{"compound": "ZrPd₂Sb", "space_group": "P6₃/mmc, No. 194", "system": "neutral Pd vacancy defect (Vac_Pd), supercell of 32 atoms", "method": "GGA-PBEsol", "electronic DOS in a window of about ±0.4 eV centered on the Fermi energy [states/eV per atom]": 0.505}
{"compound": "BaLaGe₂", "space_group": "Cmcm, No. 63", "method": "r²SCAN", "electronic DOS in a window of about ±0.4 eV centered on the Fermi energy [states/eV per atom]": 0.649}
{"compound": "Ta₇Mo₅", "space_group": "Cmmm, No. 65", "system": "substitutional Sc impurity at the Ta site (Sc_Ta) (next to 8 Ta), substituted fraction x = 1/14", "method": "GGA-PBEsol", "electronic DOS in a window of about ±0.4 eV centered on the Fermi energy [states/eV per atom]": 0.860}
{"compound": "TaNbSnTe₆", "space_group": "Cm, No. 8", "method": "LDA", "electronic DOS in a window of about ±0.4 eV centered on the Fermi energy [states/eV per atom]": 0.491, "mixing enthalpy with respect to C2/m Ta₂SnTe₆ and C2/m Nb₂SnTe₆ [meV/atom]": -0.061}
{"compound": "Co6Fe3Al2In", "space_group": "Immm", "method": "r2SCAN+rVV10", "electronic DOS in a window of about ±0.4 eV centered on the Fermi energy [states/eV per atom]": 0.476, "spin polarization P close to the Fermi level [%]": -22.87, "largest local spin magnetic moment μ_spin [Bohr magnetons]": 2.989, "mixing enthalpy with respect to Fm3̄m Co₂FeAl and Fm3̄m Co₂FeIn [meV/atom]": 13.65}
{"compound": "rock-salt InAs", "space_group": "Fm-3m", "system": "Ru substituting for In, 1 in 16", "method": "GGA-PBEsol", "electronic DOS in a window of about ±0.4 eV centered on the Fermi energy [states/eV per atom]": 0.516}
{"compound": "hexagonal Sb₂Te", "system": "substitutional As impurity at the Sb site (As_Sb) (site 1 of 3), substituted fraction x = 1/24", "method": "HSE06+D3(BJ)", "remark": "doubtful", "electronic DOS in a window of about ±0.4 eV centered on the Fermi energy [states/eV per atom]": 0.109}
{"compound": "HfZrTaS₆", "space_group": "P312, No. 149", "system": "neutral Zr self-interstitial (Zrᵢ), supercell of 27 atoms", "method": "r2SCAN+D3(BJ)", "electronic DOS in a window of about ±0.4 eV centered on the Fermi energy [states/eV per atom]": 0.398}
{"compound": "La3Y12Sc", "space_group": "P4/mmm", "method": "GGA-PBEsol", "electronic DOS in a window of about ±0.4 eV centered on the Fermi energy [states/eV per atom]": 1.568}
{"compound": "Zn3Ga2Ge3N8", "space_group": "Cmm2", "system": "Cd substituting for Ga (site 1 of 2), 1 in 4", "method": "HSE06", "electronic DOS in a window of about ±0.4 eV centered on the Fermi energy [states/eV per atom]": 0.069}
{"compound": "La₃YSn₄", "space_group": "Cm, No. 8", "method": "GGA-PBEsol", "electronic DOS in a window of about ±0.4 eV centered on the Fermi energy [states/eV per atom]": 0.737, "Hill-averaged shear modulus G_H [GPa]": 32.78, "VRH-averaged elastic modulus E [GPa]": 84.03, "Γ-point frequency of the computational cell's topmost phonon branch [cm-1]": 157.6, "mixing enthalpy with respect to Cmcm LaSn and Cmcm YSn [meV/atom]": 15.55, "ν (Hill average)": 0.282}
{"compound": "Ir₃Rh₂", "space_group": "I4/mmm, No. 139", "system": "neutral Ir vacancy defect (Vac_Ir) (next to 8 Ir and 4 Rh), supercell of 25 atoms", "method": "MS-B86bl", "electronic DOS in a window of about ±0.4 eV centered on the Fermi energy [states/eV per atom]": 1.070}
{"compound": "V₃W₅", "space_group": "P4/mmm, No. 123", "system": "neutral vanadium-on-W antisite defect (next to 5 V and 9 W), supercell of 32 atoms", "method": "optB88-vdW", "electronic DOS in a window of about ±0.4 eV centered on the Fermi energy [states/eV per atom]": 0.670}
{"compound": "ordered Sc₂S₀.₅Se₂.₅", "space_group": "C2/m, No. 12", "system": "substitutional P impurity at the Se site (P_Se) (site 1 of 3), substituted fraction x = 1/15", "method": "r²SCAN", "electronic DOS in a window of about ±0.4 eV centered on the Fermi energy [states/eV per atom]": 0.181}
{"compound": "ordered Hf₃.₅Ti₀.₅ZnGeC₂", "space_group": "P3m1, No. 156", "system": "pair in the middle configuration", "method": "r2SCAN+SOC", "electronic DOS in a window of about ±0.4 eV centered on the Fermi energy [states/eV per atom]": 0.397}
{"compound": "Sr₂CaCu₂", "space_group": "P4/mbm, No. 127", "method": "GGA-PBEsol", "electronic DOS in a window of about ±0.4 eV centered on the Fermi energy [states/eV per atom]": 0.631}